formula	space group	system	theory	result
Ru3W	P63/mmc	(10-11)-oriented surface, top layer WRu, then 2 Ru	r²SCAN	outer atoms move out from slab middle (Ru) -0.17 Å; outer atoms move out from slab middle (W) -0.26 Å
Zn4TeSe3	R3m	Te on Se's site, site 3a at 0 0 0.06, in the growth that favours it most	r2SCAN+rVV10 with HSE06 band edges	formation energy with Fermi level in mid gap 0.03 eV
beta-Mo2HfO8	C2/c	(11-1)-oriented surface, top layer 2 O, then O, from the bulk band edges	HSE	ionization potential 9.41 eV
BiGeTe3	P-31m	(10-12) surface, ending in Te over Te, BiGe, Te and Te, from the bulk band edges	HSE	electron affinity 4.38 eV